When the gas-phase dissociative ionization e⁻ + CFClI2 → CClI2 + F⁺ + 2 e⁻ is calculated with CCSD(T)//ωB97X-D3(BJ), the thermochemical threshold at 0 K is 21.61 eV. We ran r2SCAN-D4//ωB97X-D3(BJ) on the gas-phase dissociative electron attachment e⁻ + SeI4 → SeI3⁻ + I (remark: not checked against measurements) and found that its thermochemical threshold at 0 K is -3.05 eV. When the gas-phase ion-pair formation e⁻ + Ta(vinyl)F4 → Ta(vinyl)F3⁺ + F⁻ + e⁻ is calculated with B2GP-PLYP-D3(BJ)//ωB97X-D3(BJ) (remark: not checked against measurements), the thermochemical threshold at 0 K is 9.60 eV. We ran B2GP-PLYP-D3(BJ)//ωB97X-D3(BJ) on the gas-phase ion-pair formation e⁻ + GaCpCl2 → GaCpCl⁺ + Cl⁻ + e⁻ (remark: not checked against measurements) and found that its thermochemical threshold at 0 K is 7.13 eV.